When HfOS (#129) is calculated with r²SCAN+rVV10, the volume per atom is 13.4 Å³/atom. We ran DFT-r2SCAN on ThGe2 (#65) and found that its ΔH_f is -0.67 eV per atom. We ran DFT-PBE on NaIn2Pb (#123) and found that its ΔH_f is -0.10 eV per atom. We ran DFT-PBEsol on BaMg2PbSn (#129) and found that its line resistivity at 8 nm linewidth and 300 K (square cross-section) is 41.2 micro-ohm cm.